rev-vdW-DF2 run on PtTe2 in P6_3mc finished: density of states within about 0.2 eV of the Fermi level = 0.373 states/eV per atom, energy relative to the octahedral (1T) structure = 23.10 meV/atom
DFT-PBEsol run on Rh9CrV2 in P4/mmm, using the V2CrCo9 cell parameters finished: bulk modulus = 805 GPa
SOGGA11 run on Ca3Zn3Hg in Imm2 (remark: doubtful: it includes the strain energy of another functional's geometry) finished: energy of formation = -0.32 eV/atom
MACE-MPA-0 (machine-learned potential) run on InMnSi in Pnma (remark: doubtful: it relaxed to a cell whose proportions differ from the given one's by over 8%) finished: volume = 16.8 Å³/atom